DFT results

crystal	space group	case	method	remark	initial-state contribution to the O 1s XPS binding-energy shift from the pristine crystal, averaged over 3 atoms 1.9 Å from the defect centre [eV]	initial-state ΔE_B(O 1s) w.r.t. perfect crystal (avg. of 2 atoms at r = 2.1 Å from defect center, lower-valued of 2 site types at this r) [eV]	O 1s BE shift vs. defect-free bulk in the initial-state approximation (single atom 2.1 Å from the defect centre, higher-valued of 2 environments at this distance) [eV]	initial-state O 1s core-level binding energy shift relative to the pristine crystal for an atom 2.8 Å from the defect center [eV]	initial-state O 1s core-level binding energy shift relative to the pristine crystal for an atom 3.5 Å from the defect center [eV]	initial-state O 1s core-level binding energy shift relative to the pristine crystal for an atom 3.7 Å from the defect center [eV]
monoclinic HfO2	P21/c	Al on Hf's site, charge -1	DFT-r2SCAN	such values missed their lab check	-0.45	-0.51	-0.38	-0.90	-0.23	-0.15